DFT results

Q: What does r2SCAN give for Be on the C site (BeC) in 4H-SiC (Wyckoff 2a site, 4-fold coordinated by Si, mean neighbour distance 1.89 Å) (remark: the spin is unsure)?
A: The number of unpaired electrons (q = +4) is 0.0, the number of unpaired electrons (q = +3) is 1, the number of unpaired electrons (q = 0) is 2, the number of unpaired electrons (q = -1) is 1, the number of unpaired electrons (q = -2) is 0.0 and the m_loc(Be), q = +3, PAW-sphere projection is 0.07 μB.